First-principles data

Q: What does a dielectric-dependent hybrid with spin–orbit coupling give for the Sr₀.₅Ca₀.₅SnO₃–AgTaO₃ heterointerface on SrTiO₃(001)?
A: The VBO (Sr₀.₅Ca₀.₅SnO₃ − AgTaO₃) is -1.29 eV, the calculated bandgap of Sr₀.₅Ca₀.₅SnO₃ is 5.00 eV and the calculated bandgap of AgTaO₃ is 3.28 eV.

Task: estimate the r2SCAN+rVV10 result for orthorhombic SrGa₂Te₄(010) with a hexagonal C(0001) overlayer.
Answer: shortest interatomic distance across the interface 3.06 angstrom and interfacial dipole shift 0.431 eV

Task: estimate the r2SCAN+rVV10 result for cubic LaP(100) with a cubic TaIr₃(100) overlayer (remark: this method failed a lab check: work of separation).
Answer: W_sep 2.92 J/m2

Task: estimate the r2SCAN+rVV10 with HSE06 band edges result for P63/mmc Re(0001) on Fm-3m HfO2(111) (remark: this method failed a lab check: a barrier's change between two metals on one substrate).
Answer: n-SBH 1.79 eV and p-SBH 3.64 eV